{"formula": "(101) rutile tin(IV) oxide surface", "case": "8.0 Å thick film", "xc": "r2SCAN meta-GGA", "ionisation energy [eV]": 7.47, "lab value": "SnO2 (P42/mnm): ionisation energy 8.6 eV"}
{"formula": "AcOH", "sg": "R-3m", "case": "(10-10) surface, 4.8 Å film", "xc": "HISS", "ionisation energy [eV]": 4.60}
{"formula": "MgCuAs", "sg": "P63mc", "case": "(10-10) surface, 7.1 Å film", "xc": "HSEsol", "ionisation energy [eV]": 4.65}
{"formula": "(100) orthorhombic antimony oxysulfide surface", "sg": "No. 36", "case": "3.9 Å thick film", "xc": "WC", "remark": "doubtful: the cells may differ in a second way, such as a distortion that only some of them made, so their differences needn't come from the stated change", "ionisation energy [eV]": 5.55}